First-principles data

δ′-Ti2N, Bi_{Ti}, 1/20 substitution by HISS => near-Fermi-level density of states (DOS, window half-width ≈ 0.4 eV) 0.344 states/eV per atom